SG4 predicts that aluminum at the indium position in MgCu$_{4}$In [F$\bar{4}$3m, No. 216] (1-in-4 replacement) has a substitution energy E$_{sub}$ of -0.02 eV.